{"compound": "SrZn2O3", "space_group": "Immm", "method": "DFT (PBEsol)", "transverse acoustic velocity vT in polycrystalline form [km s⁻¹]": 3.079, "Debye temperature derived from elastic moduli [K]": 445.4}
{"compound": "ZrS3", "space_group": "P21/m", "system": "+2% uniaxial strain along [100], other dimensions held", "method": "HSE06+D3", "lowest zone-center optical phonon frequency (negative if imaginary) [1/cm]": 76.22}
{"compound": "Li2 Lu1 S3 Se1 Y1", "space_group": "No. 6", "method": "HSE06 hybrid DFT", "calculated bandgap energy [eV]": 2.76}
{"compound": "Cl1 O1 Tl3", "space_group": "No. 12", "method": "r2SCAN meta-GGA", "hole conductivity effective mass (directional harmonic mean) [m0]": 0.299}
{"compound": "Ag1 Al1 Ge1 Se4", "space_group": "No. 82", "method": "PET-OMat-S (machine-learned potential)", "G_VRH [GPa]": 15.61, "Young's modulus E in the Hill approximation [GPa]": 39.74, "C11 [GPa]": 42.49, "C12 [GPa]": 17.80, "C13 [GPa]": 25.19, "C33 [GPa]": 42.71}
{"compound": "wolframite indium niobate", "method": "N12", "direction-averaged optical dielectric constant": 5.099, "zero-frequency electronic refractive index (directional average)": 2.258}
{"compound": "potassium calcium bismuth arsenide (K₂Ca₂BiAs)", "space_group": "No. 99", "method": "DFT (PBEsol)", "lowest zone-center optical phonon frequency (negative if imaginary) [1/cm]": 43.94}
{"compound": "magnesium zinc oxide (Mg₂ZnO₃)", "space_group": "No. 71", "system": "+1.6% uniaxial strain along [001], other dimensions held", "method": "r2SCAN meta-GGA", "average nearest-neighbor distance [Å]": 2.107, "smallest first-neighbour distance of magnesium [Å]": 2.105, "distance from magnesium to the furthest atom in its first coordination sphere [Å]": 2.124}
{"compound": "Ta₅V₃W₂Ru₂ intermetallic", "space_group": "No. 107", "method": "DFT-LDA", "electronic density of states near the Fermi level (within about 0.4 eV) [states/eV per atom]": 0.681}
{"compound": "Br2 Cl4 Cs2 Mn1", "space_group": "No. 139", "method": "DFT (PBEsol)", "G_VRH [GPa]": 6.42, "Young's modulus E in the Hill approximation [GPa]": 16.24, "C11 [GPa]": 22.83, "C12 [GPa]": 5.80, "C13 [GPa]": 7.86, "C33 [GPa]": 15.41}
{"compound": "PtAu", "space_group": "P4/nmm", "method": "MACE-MPA-0 (machine-learned potential)", "atomic volume [Å³ per atom]": 16.8}
{"compound": "ordered HgSe₀.₂₅Te₀.₇₅", "space_group": "No. 156", "system": "on the lattice of Hg4STe3", "method": "HSE06 hybrid DFT", "calculated bandgap energy [eV]": 0.00}
{"compound": "I2 O2 Pb2 Sr1", "space_group": "No. 12", "system": "+2% biaxial strain in the (001) plane", "method": "EV93", "calculated bandgap energy [eV]": 2.79}
{"compound": "ordered Mg₀.₂₅Cd₀.₇₅S₀.₇₅Se₀.₂₅", "space_group": "No. 156", "system": "at 1 GPa", "method": "r2SCAN meta-GGA", "total (electronic + ionic) dielectric constant": 8.2}
{"compound": "LaZrPd2", "space_group": "P4/mmm", "method": "DFT (PBEsol)", "bulk modulus B [GPa]": 102}
{"compound": "C1 F1 O3 Rb1 Sr1", "space_group": "No. 187", "method": "RPA@r2SCAN", "formation enthalpy [eV atom⁻¹]": -2.61}